Fe2PtPdNi2(110) surface in P4/mmm, tetragonal, 5.6 Å film; r²SCAN+rVV10; work function Φ 4.88 eV
CaIrSn in P-62m, (10-10) surface, 12.4 Å film; MS0; work function Φ 2.97 eV
Pd2AgSb, (110)-oriented film, about 9 Å thick (on the ordered crystal's own axes), with Cu for the outermost Ag; PBEsol; work function Φ 4.77 eV
Sc3IrGa5(10-10) surface in P-62m, hexagonal, 22.8 Å film; optB88-vdW; work function Φ 3.75 eV
Hf3Ti2Se8Te2, substitutional Cl impurity at the Se site (site 1 of 8) in a sheet, 1 in 16; LDA; work function Φ 5.28 eV
Mn3Fe3Ni4(110) surface in P4/mmm, tetragonal, 3.5 Å film; HSE06; work function Φ 4.12 eV
Au3InSb2(100) surface in I4/mmm, tetragonal, 7.9 Å film; PBEsol; work function Φ 4.67 eV
RuCoCu(10-10) surface in P-3m1, trigonal, 8.9 Å film; HSE06 (remark: doubtful); work function Φ 4.36 eV